DFT results

1. La2PbI2 (P-3m1), sheet, 1 layer: HSE06+D3(BJ) electron effective mass 0.25 m_e
2. Fr2SnI4 (I4/mmm): PBEsol electron effective mass 0.14 m_e
3. CaCdI4 (C2/m), sheet, 1 layer: rVV10 electron effective mass 0.44 m_e
4. CsAsF4 (C2): WC electron effective mass 1.69 m_e
5. HgPb2Br4 (C2/m): r2SCAN electron effective mass 0.27 m_e
6. Sr2BiSbO6 (R3): EV93 electron effective mass 1.02 m_e
7. Mg2MnCl6 (C2/m), sheet, 1 layer: HISS electron effective mass 1.13 m_e
8. Mg2GeO4 (Fd-3m): PBEsol electron effective mass 0.33 m_e
9. LaY3Cu4S4Te4 (P1): r2SCAN electron effective mass 0.45 m_e
10. MgGa2GeN4 (I-42m): mBEEF electron effective mass 0.20 m_e
11. CaSn4O9 (C2): PBEsol electron effective mass 0.30 m_e
12. In2HfO5 (Cmcm): r2SCAN electron effective mass 0.34 m_e